DFT results

[PET-MAD-S 1.6 (machine-learned potential)] HgBaAsF (P4/nmm): wavenumber of the lowest-lying optical phonon at the Brillouin zone centre (negative if imaginary) = 29.50 1/cm
[hybrid DFT (HSE06)] LaScO2Se (Cmcm), +1.2% uniaxial strain along [100]: cell volume per atom = 18 Å³/atom
[SevenNet-l3i5 (machine-learned potential)] OsRbCsO4 (C2): cell volume per atom = 29 Å³/atom
[DFT (r2SCAN)] TcCsF6 (R-3m): density = 3.993 g/cm³, average nearest-neighbour interatomic distance = 2.043 angstrom, smallest first-neighbour distance of fluorine = 1.877 angstrom, largest F–ligand distance in the first coordination shell = 1.877 angstrom
[r2SCAN0] C7H5P (Pc), ε_[010] = +0.5%, uniaxial (remark: doubtful: the cell may not be fully relaxed): calculated bandgap = 4.6 eV
[hybrid DFT (HSE06)] InGeTe2 (P4/mmm) (remark: doubtful: it includes the strain energy of another functional's geometry): E_form = -0.2 eV/atom
[PBEsol+DMFT] Ag6MnTi (P4/mmm), fixed TiMnPd6 cell: calculated bandgap = 0.0 eV
[MACE-MPA-0 (machine-learned potential)] Cu2Ag5 (I4/mmm): VRH shear modulus G = 28.62 GPa, modulus of elasticity (Hill average) = 77.66 GPa, single-crystal elastic constant C11 = 128.6 GPa, single-crystal elastic constant C12 = 57.44 GPa, single-crystal elastic constant C13 = 84.17 GPa, single-crystal elastic constant C33 = 105.1 GPa
[PET-OMat-S (machine-learned potential)] AuAsSe (P2_1/m): cell volume per atom = 21 Å³/atom
[SevenNet-0 (machine-learned potential)] Sn2CdPbTe4 (I4/mmm): VRH shear modulus G = 18.80 GPa, modulus of elasticity (Hill average) = 48.68 GPa, single-crystal elastic constant C11 = 92.11 GPa, single-crystal elastic constant C12 = 13.12 GPa, single-crystal elastic constant C13 = 13.38 GPa, single-crystal elastic constant C33 = 91.82 GPa
[DFT (PBEsol)] HfRb4Te4 (I-42m): E_form = -0.9 eV/atom
[MACE-MPA-0 (machine-learned potential)] CrZr2HfC4 (P-1), ordered P-1 structure: cell volume per atom = 12 Å³/atom
[DFT (r2SCAN)] Ag2CaGe2 (I4/mmm), +4.5% biaxial (001) strain at constant perpendicular cell length: density of states N(E) averaged over approximately EF ± 0.2 eV = 0.309 states/eV per atom, energy relative to the unstrained structure = 34.74 meV atom⁻¹, ⟨σ∥⟩ (tension positive) = 5.574 GPa
[EAM (force field)] Ag4Co2Ni5 (Cm): wavenumber of the lowest-lying optical phonon at the Brillouin zone centre (negative if imaginary) = 81.07 1/cm
[DFT (PBEsol)] Ba4Sn3Ge9 (Cm), -1.6% uniaxial strain along [001]: cell volume per atom = 25 Å³/atom
[SOGGA] AlZnZr2 (P4/mmm) (remark: without LO-TO splitting): highest phonon wavenumber at q = 0 (without LO–TO splitting) = 298 1/cm
[DFT (PBEsol)] MnNd2O4 (I4/mmm): density = 7.412 g/cm³, average nearest-neighbour interatomic distance = 2.129 angstrom, a-axis lattice constant = 3.859 angstrom, unit cell dimension c = 12.26 angstrom, mean bond length between the Mn site and its 4 nearest neighbours = 1.929 angstrom
[MS-PBEl] CuPtFe (Imm2), parallel spin configuration: density of states N(E) averaged over approximately EF ± 0.4 eV = 0.518 states/eV per atom, spin polarisation near the Fermi level = -40.26 %, largest single-site spin moment (m_max) = 3.110 Bohr magnetons
[DFT (PBEsol)] Pt6TiCa (P4/mmm): E_form = -0.8 eV/atom
[DFT (LDA)] TaMoN (P4/nmm), +1% uniaxial strain along [001]: calculated bandgap = 0.0 eV
[MACE-MPA-0 (machine-learned potential)] Pd4MgO8 (R-3m): wavenumber of the lowest-lying optical phonon at the Brillouin zone centre (negative if imaginary) = -115.4 1/cm
[rSCAN] IrTl2BiO8 (Cmmm): density of states N(E) averaged over approximately EF ± 0.4 eV = 0.134 states/eV per atom, spin polarisation near the Fermi level = 32.22 %, largest single-site spin moment (m_max) = 1.101 Bohr magnetons
[r2SCANh] Sr2CaHf3O9 (Pm): calculated bandgap = 5.7 eV
[LAK] Ag3Mg (Pmmn): density of states N(E) averaged over approximately EF ± 0.2 eV = 0.251 states/eV per atom